First-principles data

r2SCAN run on Ga2O3 in the amorphous phase, 12 non-hydroxyl O atoms (those within 4 Å of the defect) at interstitial H (charge -1; as a hydroxyl; nearest metals Ga at 2.5 Å, Ga at 2.5 Å, Ga at 2.8 Å, Ga at 3.0 Å and Ga at 3.0 Å) (remark: not checked against measurements; a learned potential made the glass; metals trap two of the electrons, and in HSE06 such forms are almost never as stable as charge +1; includes a lasting rearrangement of the glass; without the cell's charged background, about 0.2 eV higher per unit of positive charge) finished: initial-state ⟨EB(defect) − EB(no defect)⟩ for the O 1s level of the same atoms = -0.16 eV
ωB97M-V//ωB97X-D3(BJ) run on gas-phase dissociation Cu(OH)(Me-amd) → Cu(Me-amd) + OH, Me-amd: N,N'-dimethylacetamidinato (remark: not checked against measurements) finished: bond cleavage energy at 0 K = 3.16 eV
r2SCAN+rVV10//rev-vdW-DF2 run on breakup of the adsorbed acetylacetonate complex Al(CH3CH(CH2)CH3)(acac) into the adsorbates Al(acac) and CH3CH(CH2)CH3 on aluminum/nickel-terminated NiAl(110), acac: acetylacetonate (remark: this method puts whole depositions too far uphill) finished: ΔEr (each adsorbed species calculated separately) = 0.54 eV
HSE06 ΔSCF on r2SCAN+rVV10 geometries run on monoclinic HfO2(-111) hydroxylated to 2.3 bridged and 2.3 terminal OH groups/nm², F atom (in F4HMoO; bonded to Mo, and to Hf of the surface; one of 2 alike) of the adsorbed product of the step O-MoF5* + H2O → O-MoF4(OH)* + HF (earlier: MoF6 binds at O-H and loses F as HF), coverage 0.76 per nm² (remark: its lab check passed, but had no case like this; the product may have lower forms) finished: F 1s core-level binding energy (CLBE, from the surface's pre-adsorption vacuum level, aligned to one measured peak) = 690.14 eV